DFT results

Within PBEsol, hexagonal CoTa [P-6m2] is found to have a D(E) averaged from about 0.2 eV below to about 0.2 eV above EF of 1.349 states/eV per atom, an avg. Fermi velocity vF of 2.792 10⁵ m/s, a near-EF spin polarization of -19.90 % and a maximum atom-resolved spin moment of 0.765 μ_B.